formula  space group  case  method  volume [Å³ per atom]
LaNi2As2  Fmmm  -  HISS+SOC  17
CsPbO₆I  P312  pressurized to 10 GPa  CHGNet 0.3.0 (machine-learned potential)  16